With GGA-PBEsol, we obtain for Cs2RbMg3H9 (space group R-3m) a bulk modulus of 25 GPa.